{"compound": "baddeleyite-type HfO2", "method": "DFT-LDA", "remark": "doubtful: it includes the strain energy of another functional's geometry", "energy per atom referenced to the Pca21 structure [meV atom⁻¹]": -17.30}